With the study of a defect (r2SCAN, against HSE06's band edges), we obtain for a Na interstitial defect in CaLu2O4 in Pnma, no. 62 an E_form (mid-gap Fermi level, growth conditions favoring the defect) of 2.16 eV and a formation energy of interstitial Na at mid-gap, referenced to elemental Na of 2.16 eV.
With the study of a defect (r2SCAN, against HSE06's band edges), we obtain for a Li interstitial defect in ordered Ge0.125Si0.875 in P-43m, no. 215 an E_form (mid-gap Fermi level, growth conditions favoring the defect) of 0.49 eV and an interstitial E_f at E_F = E_g/2 (elemental chemical potential) of -0.12 eV.